According to ωB97X-D3(BJ), the TS for the gas-phase reaction of NH$_{3}$ with SiCl(OSiH$_{3}$)$_{3}$ to give HCl and Si(NH$_{2}$)(OSiH$_{3}$)$_{3}$ (singlet path; second reactant: a molecular model of a chloride; surface modeled: silica) has a d(H–N) of the breaking bond of 1.03 Å, a Mayer bond order of the scissile hydrogen–nitrogen bond of 0.89, a d(Si–Cl) of the breaking bond of 2.68 Å, a Mayer bond order of the scissile silicon–chlorine bond of 0.41, a length of the forming H–Cl bond of 2.17 Å and a MBO(H···Cl) for the bond being formed of 0.13.